DFT results

Calculations on tetragonal Pb2HfTiO6 in P4mm with PBEsol yield a lowest zone-centre optic mode frequency (negative when imaginary) of 40.05 cm-1. With LDA, we obtain for tetragonal ordered GaP0.5Sb0.5 in P-4m2 (+1.5% equibiaxial strain in (001)) a lowest zone-centre optic mode frequency (negative when imaginary) of 70.30 cm-1. With PBEsol, we obtain for alpha-trilithium nitride a lowest zone-centre optic mode frequency (negative when imaginary) of -96.68 cm-1. With PET-OMAD-S (machine-learned potential), we obtain for monoclinic YGa2AlN4 in P2/m a lowest zone-centre optic mode frequency (negative when imaginary) of -36.65 cm-1. With PBE+D3(BJ), we obtain for trigonal WMoS3Se in P3m1 (+3% equibiaxial strain in (0001)) a lowest zone-centre optic mode frequency (negative when imaginary) of 27.61 cm-1. Calculations on Ta2MoOs in Fm-3m with SevenNet-l3i5 (machine-learned potential) yield a lowest zone-centre optic mode frequency (negative when imaginary) of 107.6 cm-1. With PET-OMat-S (machine-learned potential), we obtain for Ca2PbSnO6 in I4/m a lowest zone-centre optic mode frequency (negative when imaginary) of -188.3 cm-1. With PBE, we obtain for trigonal AuCuI2 in P3m1 a lowest zone-centre optic mode frequency (negative when imaginary) of 17.71 cm-1. With MACE-MPA-0 (machine-learned potential), we obtain for tetragonal ScIrSi3 in I4mm a lowest zone-centre optic mode frequency (negative when imaginary) of 91.34 cm-1. Calculations on trigonal HgPbSe2 in P3m1 with MACE-MPA-0 (machine-learned potential) yield a lowest zone-centre optic mode frequency (negative when imaginary) of 16.16 cm-1. With PBE+D3(BJ), we obtain for trigonal tellurium (under uniaxial strain of +1.5% in the [11-20] direction) a lowest zone-centre optic mode frequency (negative when imaginary) of 77.77 cm-1. With r²SCAN, we obtain for cubic perovskite cesium trifluorozincate a lowest zone-centre optic mode frequency (negative when imaginary) of 121.8 cm-1, a direction-averaged optical dielectric constant of 2.641, a n_∞ (orientational average) of 1.625 and a Δn (n_e − n_o) of 0.000. Calculations on 4H-carborundum (under uniaxial strain of -1.6% in the [0001] direction) with Tersoff (force field) yield a lowest zone-centre optic mode frequency (negative when imaginary) of 212.9 cm-1. With r²SCAN, we obtain for hexagonal TaPbSe2 in P-6m2 (uniaxial ε_[11-20] = -3%, ε_⊥ = 0) a lowest zone-centre optic mode frequency (negative when imaginary) of 20.76 cm-1. Calculations on rhombohedral GaBSb2 in R3m with PET-MAD-S 1.6 (machine-learned potential) yield a lowest zone-centre optic mode frequency (negative when imaginary) of 61.87 cm-1. Calculations on trigonal bismuth sesquioxide in P-3m1 with PBE yield a lowest zone-centre optic mode frequency (negative when imaginary) of -31.97 cm-1.